DFT results

Within DD-PBE0 on r2SCAN geometries, Ti_i in amorphous Si₃N₄ (averaged over the lowest-energy site in each cell) (remark: not checked against measurements; a learned potential made the glass; the guest binds to a flaw of the glass in some cells) is found to have an ε(4+/3+) − Ev of 0.22 eV and an ε(+/0) − Ev of 2.81 eV.
The N_O-Naᵢ complex in alpha-quartz silica (P3₂21) (minimum-energy configuration at every charge state) was studied in DD-r2SCAN (remark: not checked against measurements), where its ε(+/0) − Ev equals 4.42 eV, its pressure derivative of the (+1/0) level position above the valence-band maximum equals 28 meV/GPa and its pressure coefficient of the energy separation from the (+1/0) level up to the CBM equals 101 meV/GPa.
The V_O defect in rutile tin dioxide (P4₂/mnm) (net magnetization 0 μB (q = +2), 1 μB (q = +1)) was studied in HISS (remark: this method missed its lab check), where its ε(2+/+) − Ev equals 3.23 eV and its Ec − ε(2+/+) equals 0.82 eV.
Within r2SCAN with HSE06 band edges, rhodium incorporated on the dysprosium sublattice in C-type Dy₂O₃ (at the 8a Wyckoff position with 6 O nearest neighbours, average distance 2.28 Å) (remark: less sure for a partly filled d or f shell; the carriers may be the host's own; a charge may not be stable; the host's gap may be too narrow) is found to have an ε(3+/2+) − Ev of 0.54 eV and an Ec − ε(3+/2+) of 4.91 eV.
Interstitial N in rhombohedral Bi2Se3 (R-3m) was studied in DD-RSH-CAM (remark: a lower state may be missing; spin-orbit coupling matters here, and is left out; a charge may not be stable; this method missed its lab check), where its ε(3+/2+) − Ev equals 0.06 eV, its Ec − ε(3+/2+) equals 0.69 eV, its ε(2+/−) − Ev equals 0.28 eV and its Ec − ε(2+/−) equals 0.47 eV.
Within DFT-r2SCAN, the V_O-V_O complex in HZO (Pc) (O site with Hf×2, Zr×1 at ⟨d⟩ = 2.11 Å plus O site with Hf×2, Zr×2 at ⟨d⟩ = 2.19 Å, spin moment 1 μB at q = -1, 0 μB at q = -2, metastable configuration for q = -1) (remark: one charge is never the lowest (negative U); this method missed its lab check) is found to have an ε(−/2−) − Ev of 4.05 eV and an Ec − ε(−/2−) of 0.41 eV.
Sn-site Al in free-standing SnO single layer was studied in rev-vdW-DF2 (remark: the same atoms are lower as another defect; such values missed their lab check), where its ε(0/−) − Ev equals 2.40 eV, its Ec − ε(0/−) equals 0.64 eV and its (0/-1) charge transition level relative to the vacuum level equals -3.18 eV.
The Sr_Hf defect in CdI2-type hafnium disulfide was studied in DFT-HSE06, where its ε(2+/0) − Ev equals 0.60 eV, its Ec − ε(2+/0) equals 1.27 eV, its ε(0/2−) − Ev equals 0.84 eV and its Ec − ε(0/2−) equals 1.03 eV.
Within DD-RSH-CAM, the Feᵢ defect in MgZn₃Se₄ (P4̄3m) (atomically ordered alloy) (remark: a lower state may be missing; less sure for a partly filled d or f shell; this method missed its lab check) is found to have an ε(2+/+) − Ev of 2.46 eV and an Ec − ε(2+/+) of 0.91 eV.
Within HISS, interstitial O in HfO2 (Pca21) (net spin 1 μB at charge +1 and 0 μB at charge 0) (remark: one charge is never the lowest (negative U); this method missed its lab check) is found to have an ε(+/0) − Ev of 1.23 eV and an Ec − ε(+/0) of 5.74 eV.
Within DFT-HSE06, the P_In defect in indium phosphide (spin-polarized, total moment 1 μB at charge state +1 and 0 μB at charge state 0, not the lowest-energy structure but a metastable one at charge state 0) is found to have an ε(+/0) − Ev of 1.12 eV and an Ec − ε(+/0) of 0.23 eV.
Co_Zr point defect in suspended monolayer 1T-ZrS₂ was studied in DFT-HSE06 (remark: a charge is only barely stable; such values missed their lab check), where its ε(0/−) − Ev equals 1.03 eV, its Ec − ε(0/−) equals 1.02 eV, its (0/-1) charge transition level relative to the vacuum level equals -6.08 eV, its ε(−/2−) − Ev equals 1.18 eV, its Ec − ε(−/2−) equals 0.88 eV and its (-1/-2) charge transition level relative to the vacuum level equals -5.93 eV.
The Be_Al-S_N complex in aluminum nitride (minimum-energy configuration at every charge state) was studied in DFT-r2SCAN (remark: one charge would lose its carrier to a band; not checked against measurements), where its ε(+/0) − Ev equals -0.14 eV, its pressure derivative of the (+1/0) level position above the valence-band maximum equals -16 meV/GPa and its pressure coefficient of the energy separation from the (+1/0) level up to the CBM equals 58 meV/GPa.
The P_Zn defect in MgZnSe₂ (P4̄m2) (atomically ordered alloy) was studied in DFT-HSE06 (remark: the host's gap may be too narrow), where its ε(+/0) − Ev equals 1.75 eV, its Ec − ε(+/0) equals 1.19 eV, its ε(0/−) − Ev equals 2.29 eV and its Ec − ε(0/−) equals 0.65 eV.
The Sb_Zn defect in zinc oxide (spin-polarized, total moment 0 μB at charge state +3 and 1 μB at charge state +2, not the lowest-energy structure but a metastable one at charge state +3) was studied in HISS (remark: one charge is never the lowest (negative U); this method missed its lab check), where its ε(3+/2+) − Ev equals 1.93 eV and its Ec − ε(3+/2+) equals 1.53 eV.
Interstitial B in BN (F-43m) (net spin 0 μB at charge +1 and 1 μB at charge 0, in a metastable form at charge +1) was studied in DD-r2SCAN, where its ε(+/0) − Ev equals 3.10 eV and its Ec − ε(+/0) equals 3.58 eV.
The Li_Be-Li_Be complex in wurtzite beryllium oxide (minimum-energy configuration at every charge state) was studied in HSEsol (remark: its two charges lie on unlike sites or axes; not checked against measurements), where its ε(0/−) − Ev equals 1.04 eV, its pressure derivative of the (0/-1) level position above the valence-band maximum equals -9 meV/GPa and its pressure coefficient of the energy separation from the (0/-1) level up to the CBM equals 59 meV/GPa.
Within r2SCAN with HSE06 band edges, the Nᵢ defect in luzonite-type Ga₃AlAs₄ (atomically ordered alloy) (remark: a lower state may be missing) is found to have an ε(0/−) − Ev of 0.78 eV and an Ec − ε(0/−) of 0.89 eV.
Within DD-r2SCAN, the Bi_Si-Zn_Si complex in silicon (minimum-energy configuration at every charge state) is found to have an ε(0/−) − Ev of 0.29 eV, a pressure derivative of the (0/-1) level position above the valence-band maximum of -3 meV/GPa and a pressure coefficient of the energy separation from the (0/-1) level up to the CBM of -14 meV/GPa.
The Be_La defect in hexagonal lanthanum oxide (P3̄m1) was studied in DFT-HSE06 (remark: r2SCAN misplaces the host's 4f levels; the host's gap may be too narrow; not checked against measurements), where its ε(3+/2+) − Ev equals 0.47 eV, its Ec − ε(3+/2+) equals 4.76 eV, its ε(2+/+) − Ev equals 0.94 eV, its Ec − ε(2+/+) equals 4.30 eV, its ε(+/−) − Ev equals 1.41 eV and its Ec − ε(+/−) equals 3.82 eV.
O on Se's site beside O on Se's site in the same plane in free-standing monolayer 2H-MoSe₂ was studied in dielectric-dependent range-separated hybrid r2SCAN (remark: such values missed their lab check), where its ε(+/0) − Ev equals -0.02 eV, its Ec − ε(+/0) equals 2.45 eV and its (+1/0) charge transition level relative to the vacuum level equals -6.00 eV.
The Pd_Ge defect in germanium (net magnetization 0 μB (q = 0), 1 μB (q = -1)) was studied in DD-r2SCAN (remark: the spin is unsure), where its ε(0/−) − Ev equals 0.43 eV and its Ec − ε(0/−) equals 0.27 eV.
The Ni_Sc defect in cubic scandium oxide (Ia3̄) (8a site, CN = 6 (O), d_avg = 2.12 Å) was studied in DFT-HSE06 (remark: less sure for a partly filled d or f shell; a charge may not be stable; the host's gap may be too narrow; this method missed its lab check), where its ε(−/2−) − Ev equals 5.52 eV and its Ec − ε(−/2−) equals 0.19 eV.
Cd on Ga's site next to a vacancy of Ga in wurtzite GaN (P63mc) (net spin 2 μB at charge -2 and 1 μB at charge -3) was studied in HISS (remark: the pair isn't bound at some charges; this method missed its lab check), where its ε(2−/3−) − Ev equals 2.56 eV and its Ec − ε(2−/3−) equals 1.50 eV.